DFT results

compound; space group; system; method; result
As2Te2S; R-3m; interstitial phosphorus (P_i); the study of a defect (r2SCAN+rVV10, against HSE06's band edges); "mid-gap defect formation energy in the most favourable chemical-potential limit 2.10 eV; energy to form the interstitial from its elemental reservoir at a mid-gap Fermi level 1.90 eV"
LiSrP; P6_3/mmc; -; derived from HSE06, and from the study of doping limits (r2SCAN+rVV10, against HSE06's band edges); energy difference between the n-type and p-type doping limits 2.51 eV
Ba2IrO5; Pnma; -; r2SCAN; "density 7.53 g/cm^3; signed distance to the hull of all other phases (positive above) -19 meV per atom; cohesive energy 5.24 eV atom⁻¹"
CaMg2Ga4; C2/c; -; r2SCAN; formation energy E_f of the most favorable swap defect between two different elements 0.53 eV
SrSn3Se4; R-3m; -; G₀W₀@r2SCAN; theoretical G0W0 band gap 0.62 eV
MgSnO3; R3c; -; r2SCAN; "hole self-trapping energy 0.67 eV; depth of the hole polaron level 1.87 eV; depth of the small hole polaron state localised on oxygen 1.87 eV"
La4Ir2Cl; R-3m; -; r2SCAN+D4; magnetic moment per atom 0.0 μB/atom
orthorhombic BaGe2; -; -; r2SCAN+rVV10; "shear elastic modulus 21 GPa; modulus of elasticity 53 GPa"